DFT results

| crystal | symmetry | functional | remark | electron band mass [m_e] |
|---|---|---|---|---|
| HgMg4Se2Te3 | R3m | HISS | - | 0.16 |
| InAl2P2Sb | No. 8 | MS-B86bl | doubtful | 0.36 |